Computed values

Within r2SCAN with HSE06 band edges, Nb on W's site in WO3 in Pbcn (in the growth that favours it most) is found to have a formation energy with Fermi level at valence band top (charge -1) of 2.67 eV.
Within r2SCAN with HSE06 band edges, Al_Ti in Ba3Ti2O7 in No. 42 (in the growth that favours it most) is found to have a formation energy with Fermi level at valence band top (charge 0) of 1.51 eV.
Within r2SCAN with HSE06 band edges, O_i in CaTe2O5 in No. 14 (in the growth that favours it most) is found to have a formation energy with Fermi level at valence band top (charge +2) of -0.06 eV.
C_O in beta-Ba2TiO4 (site 4e at 0.14 0.68 0.64, in the growth that favours it most) was studied in r2SCAN with HSE06 band edges (remark: further charges may be stable), where its formation energy with Fermi level at valence band top (charge +4) equals -7.92 eV, its formation energy with Fermi level at valence band top (charge +3) equals -5.01 eV, its formation energy with Fermi level at valence band top (charge +2) equals -2.36 eV and its formation energy with Fermi level at valence band top (charge +1) equals 0.44 eV.
Mn_In in ordered In0.25Al0.75N in No. 8 (in equilibrium with the phases into which the crystal would decompose) was studied in r2SCAN with HSE06 band edges, where its formation energy with Fermi level at valence band top (charge +1) equals -1.08 eV and its formation energy with Fermi level at valence band top (charge 0) equals 0.47 eV.
Cu_i in UO3 in No. 221 (in equilibrium with the phases into which the crystal would decompose) was studied in r2SCAN with HSE06 band edges (remark: further charges may be stable; The perfect crystal gains by a distortion that a defect or a carrier set off in another calculation, so it is probably unstable at 0 K, and these numbers are for the undistorted form), where its formation energy with Fermi level at valence band top (charge +1) equals -1.34 eV and its formation energy with Fermi level at valence band top (charge 0) equals 0.95 eV.
Within r2SCAN with HSE06 band edges, Ge_Sb in CsSb(PO4)2 in No. 147 (in the growth that favours it most) (remark: further charges may be stable) is found to have a formation energy with Fermi level at valence band top (charge 0) of 0.89 eV.
N_C in Al6C3N2 in No. 166 (site 6c at 0 0 0.13, in the growth that favours it most) was studied in r2SCAN with HSE06 band edges (remark: further charges may be stable; Its formation energy is below zero at every Fermi level, so either the crystal takes up this defect in bulk, or a competing phase that would limit it isn't listed), where its formation energy with Fermi level at valence band top (charge +1) equals -1.08 eV.
Ga_Nb in Sr2GaNbO6 in No. 87 (in the growth that favours it most) was studied in r2SCAN with HSE06 band edges, where its formation energy with Fermi level at valence band top (charge -1) equals 3.73 eV and its formation energy with Fermi level at valence band top (charge -2) equals 4.90 eV.
Within r2SCAN with HSE06 band edges, Mn_Cu in Cu2SiS3 in No. 36 (in the growth that favours it most) (remark: further charges may be stable) is found to have a formation energy with Fermi level at valence band top (charge +1) of -0.10 eV.
N_O in orthorhombic-I HfO2 (site 8c at 0.13 0.71 0.37, in the growth that favours it most) was studied in r2SCAN with HSE06 band edges, where its formation energy with Fermi level at valence band top (charge +3) equals -2.50 eV, its formation energy with Fermi level at valence band top (charge +2) equals -1.11 eV, its formation energy with Fermi level at valence band top (charge 0) equals 2.25 eV and its formation energy with Fermi level at valence band top (charge -1) equals 4.63 eV.
Within r2SCAN with HSE06 band edges, F_i in Ba2Mg3F10 in No. 12 (in the growth that favours it most) is found to have a formation energy with Fermi level at valence band top (charge +1) of 0.70 eV.
Ta_Nb in Nb2O2(Se2O5)(SeO3)2 in No. 7 (site 2a at 0.35 0.49 0.89, in the growth that favours it most) was studied in r2SCAN with HSE06 band edges, where its formation energy with Fermi level at valence band top (charge 0) equals 0.19 eV.
Al_In in ordered In0.75Al0.25N in No. 8 (site 2a at 0 0 0, in equilibrium with the phases into which the crystal would decompose) was studied in r2SCAN with HSE06 band edges, where its formation energy with Fermi level at valence band top (charge 0) equals 0.10 eV.
Ta on Hf's site in Na5Hf2F13 in C2/m (in the growth that favours it most) was studied in r2SCAN with HSE06 band edges, where its formation energy with Fermi level at valence band top (charge +1) equals -5.66 eV, its formation energy with Fermi level at valence band top (charge 0) equals 0.79 eV and its formation energy with Fermi level at valence band top (charge -1) equals 8.80 eV.
S_N in NaLiB2N2H10 in No. 2 (site 2i at 0.11 0.76 0.14, in equilibrium with the phases into which the crystal would decompose) was studied in r2SCAN with HSE06 band edges, where its formation energy with Fermi level at valence band top (charge +1) equals -0.30 eV.
W_Nb in R-Nb2O5 in No. 12 (in the growth that favours it most) was studied in r2SCAN with HSE06 band edges (remark: further charges may be stable), where its formation energy with Fermi level at valence band top (charge +1) equals -2.38 eV, its formation energy with Fermi level at valence band top (charge 0) equals 0.80 eV and its formation energy with Fermi level at valence band top (charge -1) equals 5.07 eV.
Within r2SCAN with HSE06 band edges, vanadium substituting for magnesium in perovskite KMgF3 (in the growth that favours it most) is found to have a formation energy with Fermi level at valence band top (charge +3) of -8.47 eV, a formation energy with Fermi level at valence band top (charge +2) of -8.00 eV, a formation energy with Fermi level at valence band top (charge +1) of -5.36 eV, a formation energy with Fermi level at valence band top (charge 0) of 0.05 eV and a formation energy with Fermi level at valence band top (charge -1) of 10.54 eV.
Within r2SCAN with HSE06 band edges, Au_i in Ba4AgAuO6 in No. 63 (in the growth that favours it most) (remark: further charges may be stable) is found to have a formation energy with Fermi level at valence band top (charge +1) of 1.34 eV.
F_O in Rb2(OH)Br in No. 11 (in the growth that favours it most) was studied in r2SCAN+rVV10 with HSE06 band edges, where its formation energy with Fermi level at valence band top (charge +1) equals -0.83 eV.
Within r2SCAN with HSE06 band edges, V on Bi's site in tetragonal scheelite BiVO4 in I41/a (in the growth that favours it most) is found to have a formation energy with Fermi level at valence band top (charge +2) of -1.07 eV, a formation energy with Fermi level at valence band top (charge +1) of 0.22 eV, a formation energy with Fermi level at valence band top (charge 0) of 1.86 eV and a formation energy with Fermi level at valence band top (charge -1) of 4.10 eV.
Within r2SCAN with HSE06 band edges, Ge_Hf in Hf3GeO8 in No. 121 (site 4d at 0 0.5 0.25, in the growth that favours it most) (remark: further charges may be stable) is found to have a formation energy with Fermi level at valence band top (charge 0) of 0.31 eV, a formation energy with Fermi level at valence band top (charge -1) of 5.52 eV and a formation energy with Fermi level at valence band top (charge -2) of 9.54 eV.
Gd_Li in LiBeN in No. 14 (in the growth that favours it most) was studied in r2SCAN with HSE06 band edges (remark: further charges may be stable), where its formation energy with Fermi level at valence band top (charge +2) equals -2.41 eV, its formation energy with Fermi level at valence band top (charge +1) equals 0.35 eV and its formation energy with Fermi level at valence band top (charge 0) equals 3.71 eV.
Cl_O in monoclinic CaGe2O5 (site 8f at 0.19 0.44 0.93, in the growth that favours it most) was studied in r2SCAN with HSE06 band edges (remark: further charges may be stable), where its formation energy with Fermi level at valence band top (charge +1) equals -1.13 eV.
Within r2SCAN with HSE06 band edges, Hg_Cd in HgCd2O3 in No. 166 (in equilibrium with the phases into which the crystal would decompose) is found to have a formation energy with Fermi level at valence band top (charge +1) of 0.23 eV.
Ba on K's site in KTlO2 in R-3m (in the growth that favours it most) was studied in r2SCAN with HSE06 band edges (remark: further charges may be stable), where its formation energy with Fermi level at valence band top (charge 0) equals 0.41 eV.
Al_Hf in Sr7Hf(BO3)6 in No. 148 (in the growth that favours it most) was studied in r2SCAN with HSE06 band edges (remark: further charges may be stable), where its formation energy with Fermi level at valence band top (charge 0) equals 0.74 eV and its formation energy with Fermi level at valence band top (charge -1) equals 2.44 eV.
La_Ba in Ba4TiN4 in No. 2 (site 2i at 0.21 0.01 0.06, in equilibrium with the phases into which the crystal would decompose) was studied in r2SCAN with HSE06 band edges (remark: further charges may be stable), where its formation energy with Fermi level at valence band top (charge +1) equals -0.85 eV and its formation energy with Fermi level at valence band top (charge 0) equals 0.81 eV.
Within r2SCAN with HSE06 band edges, Ni_Mg in akimotoite (MgSiO3) (in the growth that favours it most) is found to have a formation energy with Fermi level at valence band top (charge 0) of 0.01 eV.
Sn_Bi in Bi2Ti4O11 in No. 15 (in the growth that favours it most) was studied in r2SCAN with HSE06 band edges, where its formation energy with Fermi level at valence band top (charge +1) equals -0.50 eV.
Ho_La in SrLaInO4 in No. 29 (in the growth that favours it most) was studied in r2SCAN with HSE06 band edges, where its formation energy with Fermi level at valence band top (charge 0) equals 0.46 eV.
Within r2SCAN with HSE06 band edges, Nb on Mo's site in RbNdMo2O8 in Pbcn (in the growth that favours it most) is found to have a formation energy with Fermi level at valence band top (charge 0) of 2.39 eV and a formation energy with Fermi level at valence band top (charge -1) of 3.85 eV.